DFT results

PBE0 run on MgAu2F8 (C2/m), -4.5% biaxial strain in the (001) plane, other dimensions held finished: calculated band gap = 4.5 eV
GGA-PBEsol run on ScAlB2N4 (Pm) finished: lowest optical phonon at the zone centre (negative if imaginary) = 37.77 cm⁻¹, mean electronic relative permittivity = 6.138, long-wavelength refractive index (mean over directions) = 2.478